Ruddlesden-Popper-type Sr$_{5}$Ti$_{4}$O$_{13}$ with 1 La and 1 Al substituting for Sr and Ti, respectively, per 2 formula units (most stable ordering found, fully relaxed to zero stress, space group P1, a ≤ b in the undistorted Ruddlesden-Popper cell) was studied in DFT-PBEsol (remark: not checked against measurements; functionals disagree on whether it's polar; includes local shifts around the defects), where its avg. Ti polar shift ∥ a equals 0.001 angstrom, its b component of the average Ti polar displacement equals 0.011 angstrom and its average polar displacement of Ti along c equals 0.004 angstrom.
Within DFT-HSE06, N on O's site in amorphous Ga-Zn oxide (Ga:Zn = 1:1) (remark: a learned potential made the glass; not checked against measurements, and a related check on crystals missed) is found to have a σ[ε(+1/-1)], site-to-site of 0.30 eV and an intersite standard deviation of the height of the (+1/-1) level above the top of the valence band of 0.27 eV.
Within HSE06 ΔSCF on r2SCAN geometries, an In atom (with a share of the trapped electrons; neighbours O at 2.13, 2.19, 2.23 and 2.29 Å; nearest metal In at 3.00 Å; 3.57 Å from the defect) at interstitial H (charge -1; as a hydroxyl; nearest metals Zn at 2.3 Å, Zn at 2.4 Å, Ga at 2.7 Å, Zn at 2.9 Å and Ga at 3.0 Å) in amorphous oxide with a metal composition of In:Ga:Zn = 2:1:3 (remark: not checked against measurements; a learned potential made the glass; it may ionize in a larger cell; metals trap two of the electrons, and in HSE06 such forms are almost never as stable as charge +1; without the cell's charged background, about 0.2 eV higher per unit of positive charge) is found to have an In 3d core-level shift (CLS) from the mean In binding energy in the pristine film of -0.69 eV.
Within DFT-HSE06, Li on Ga's site next to interstitial Li in wurtzite GaN (P63mc) (charge +1, spin 1, about Cs symmetry, nucleus: Li with 4 N at 1.96 to 2.15 Å, 1 Li at 2.09 Å and 3 Ga at 2.48 to 2.51 Å, part of the defect, 2.0 Å from the atom with the most spin) is found to have an isotropic hyperfine constant a(⁷Li) of 7.01 MHz, an axial component b of the ⁷Li hyperfine tensor (A∥ = A$_{iso}$ + 2b) of 2.10 MHz, a ⁷Li quadrupole coupling constant (QCC) of 0.24 MHz, an EFG asymmetry parameter η of 0.85, a N↑ − N↓ in the atom's Voronoi cell of 0.041 electrons and a s-projected spin magnetization within the atom's PAW sphere of 0.001 electrons.
The point defect $\mathrm{Si_{Y}}$ in cubic yttria (Y site type: 6 × O at mean 2.28 Å, spin polarization 1 μB at q = +2 and 0 μB at q = +1) was studied in HISS (remark: such values missed their lab check), where its Franck–Condon shift d$_{FC}$ in charge state +2, from the geometry of charge state +1 equals 1.37 eV, its Huang–Rhys factor S for relaxation in charge state +2 from the geometry of charge state +1 equals 37, its accepting-mode phonon energy ħΩ for charge state +2, along the +2/+1 configuration coordinate equals 33 meV, its Franck–Condon shift d$_{FC}$ in charge state +1, from the geometry of charge state +2 equals 1.43 eV, its Huang–Rhys factor S for relaxation in charge state +1 from the geometry of charge state +2 equals 36 and its accepting-mode phonon energy ħΩ for charge state +1, along the +2/+1 configuration coordinate equals 36 meV.
An O atom (bonded to 1 In and 3 Zn; 3.54 Å from the defect) at interstitial H (charge +1; as a hydroxyl; nearest metals Zn at 2.4 Å, Zn at 2.5 Å, Zn at 2.6 Å, Zn at 2.7 Å and In at 2.7 Å) in amorphous indium-zinc oxide (1:2 In:Zn) was studied in LAK on r2SCAN geometries (remark: such values missed their lab check; a learned potential made the glass), where its electric quadrupole coupling constant C_Q of the O-17 nucleus equals -1.40 MHz.
Within optB88-vdW//rev-vdW-DF2, H$_{2}$O(ads) → OH(ads) + H(ads) on Ru(10$\bar{1}$5) with 0.6 nm⁻² of preadsorbed para-cymene (1.69 nm² cell, cymene: p-cymene) (remark: the same calculation in rev-vdW-DF2 missed its lab check on clean surfaces' barriers; the search may have missed a lower arrangement of the layer; any barrier to entering the layer is left out) is found to have a transition-state energy referenced to the vapour-phase reactant of -0.18 eV.
A C atom (in C2H7O3Ti; bonded to 3 H and O; one of 2 alike) of the adsorbed product of the step O-Ti(OMe)3* + H2O → O-Ti(OH)(OMe)2* + MeOH (earlier: Ti(OMe)4 monomer binds at O-H and loses OMe as MeOH) on hydroxylated anatase TiO2(001), with 4.7 terminal OH per nm² (coverage 0.78 per nm²) was studied in r2SCAN ΔSCF on r2SCAN+rVV10 geometries (remark: its lab check passed, but had no case like this; the real surface's full reconstruction is left out; the product may have lower forms), where its BE(C 1s) relative to E$_{vac}$ of the surface prior to adsorption (single-line experimental calibration) equals 291.60 eV.
Within ωB97X-D3(BJ), gaseous SbCl2(NEtMe) (name: dichloro(ethylmethylamido)antimony) is found to have a Hirshfeld charge of the antimony atom of 0.47 e, a least positive chlorine partial atomic charge (Hirshfeld) of -0.21 e, a highest Hirshfeld charge on any Cl atom of -0.18 e and a q$_{Hirshfeld}$(NEtMe) of -0.07 e.
Within ωB97M-V//r2SCAN+rVV10, the ligand transfer F* + AlCl3 → Cl* + AlFCl2, which hands Cl to a top Zn atom (originally bonded to 5 F) on ZnF$_{2}$(110) slab (1.65 nm² supercell) (remark: not checked against measurements) is found to have a ΔE$_{min}$ of the bound states found relative to the separated reactants of -3.34 eV and an energy change from the most tightly bound state found to the separated products of 2.82 eV.
Within r2SCAN+rVV10, a short-circuited Ru(0001)/ZrO$_{2}$(111)/Ru(0001) capacitor with a polar Pca2_1 film (6 cation planes thick, hcp Ru strained to fit the film, abrupt single-domain model, polarization counted from cubic fluorite, with 1 O removed for each outermost cation at its top interface, polarized away from the top interface) (remark: not checked against measurements; includes any change in the interface's reconstruction) is found to have a ΔE vs. stoichiometric interface (ref. O$_{2}$, 0 K, no correction) of 4.15 eV per O removed.
the aqueous cleavage of the Ga-O bond of [Ga(OH)3-OSi(OH)3]⁻ (a cluster model of a silicate of Ga) by H3PO4 (3 further explicit waters, etchant at 1 mol/L, a path on which the metal first binds the new group) was studied in LC-ωPBE-D3(BJ)/SMD//B3LYP-D4 (remark: this method missed its lab check; the change with temperature is unreliable; the metal has fewer neighbors than in many solids, so may react far more easily than its film; the metal may hold too few waters; ωB97M-V's barriers on metals are below measured ones; forms with a further bridge, which can be much lower, were left out), where its decadic logarithm of the Eyring–Polanyi rate per bond in s⁻¹ at 80 °C with etchant at 1 mol dm⁻³ equals 7.1 and its decadic logarithm of the Eyring–Polanyi rate per bond in s⁻¹ at 160 °C with etchant at 1 mol dm⁻³ equals 8.1.